thermal ALD of RuAl on Al-terminated RuAl(100) from RuCl4, then Al(C2H5)3 (doses: 10 Pa for 2 s then 100 Pa for 10 s, with 5 s purges) was studied in a mean-field microkinetic model on rev-vdW-DF2 (worse than guessing on published processes) (remark: this model missed its lab check; growth from the precursor alone may be false; the cycles deposit an excess of the co-reactant's metal, off the film's composition; the amount may depend on the film's assumed reach; the co-reactant alone keeps depositing its own metal), where its net Al loading per cycle at T = 200 °C equals 140 atoms/nm², its net Ru loading per cycle at T = 200 °C equals 9.1 atoms/nm², its net Al loading per cycle at T = 300 °C equals 17000 atoms/nm² and its net Ru loading per cycle at T = 300 °C equals 11 atoms/nm².
Within a mean-field microkinetic model on rev-vdW-DF2 (worse than guessing on published processes), Co₂(CO)₈/AlH(CH₃)₂ thermal ALD of CoAl (Co₂(CO)₈ dosed first) on Al/Co-terminated CoAl(110) (doses: 10 Pa for 2 s then 100 Pa for 10 s, with 5 s purges) (remark: this model missed its lab check; growth from the precursor alone may be false; the model has no sink for the precursor's carbon, so any that stays limits growth; by-products leave only because the model's crowding weakens their binding; unlimited, CVD-like growth from an endless supply of gas, off the film's composition, with solid C favoured) is found to have a net Al loading per cycle at T = 100 °C of 0.00 atoms/nm² and a net Co loading per cycle at T = 100 °C of 5.8 atoms/nm².
Within a mean-field microkinetic model on r²SCAN+rVV10//rev-vdW-DF2 (worse than guessing on published processes), thermal ALD of NiAl on Al/Ni-terminated NiAl(110) from Ni(Me-amd)2, then Al(CH3CH(CH2)CH3)3 (doses: 10 Pa for 2 s then 100 Pa for 10 s, with 5 s purges, Me-amd: N,N'-dimethylacetamidinate) (remark: this model missed its lab check; growth from the precursor alone may be false; the precursor already loosens a ligand as it lands; the model has no sink for the precursor's carbon, so any that stays limits growth; no growth of NiAl, with solid C favoured; that may be false, as this functional puts deposition too far uphill) is found to have a net Al loading per cycle at T = 400 °C of 0.00 atoms/nm² and a net Ni loading per cycle at T = 400 °C of 0.00 atoms/nm².
Within a mean-field microkinetic model on RPBE//rev-vdW-DF2 (worse than guessing on published processes), thermal ALD of IrAl on Al/Ir-terminated IrAl(110) from Ir(Me-amd)(CO)2, then Al(CH3)3 (doses: 10 Pa for 2 s then 100 Pa for 10 s, with 5 s purges, Me-amd: N,N'-dimethylacetamidinate) (remark: this model missed its lab check; growth from the precursor alone may be false; the precursor already loosens a ligand as it lands; the model has no sink for the precursor's carbon, so any that stays limits growth; unlimited, CVD-like growth from an endless supply of gas, off the film's composition, with solid C favoured) is found to have a net Al loading per cycle at T = 200 °C of 0.00 atoms/nm², a net Ir loading per cycle at T = 200 °C of 3.5 atoms/nm², a net Al loading per cycle at T = 300 °C of 0.00 atoms/nm² and a net Ir loading per cycle at T = 300 °C of 50 atoms/nm².